crystal  space group  system  theory  m<sub>h</sub>* (harmonic average over directions) [mₑ]  maximum atom-resolved spin moment [μ_B]  experiment
KFeSe2  C2/c  +1.5% biaxial strain in the (001) plane, other dimensions held  DFT-LDA  0.950  2.967  unstrained KFeSe2 (C2/c): ordered moment 3 μB (for Fe, moment perpendicular to chain)